First-principles data

ScHfSn (P4/nmm, tetragonal) was studied in DFT-LDA, where its E_form equals -0.6 eV atom⁻¹.

Within r2SCAN+rVV10, SrNi7C32O32 (R3) is found to have an E_form of -0.6 eV atom⁻¹.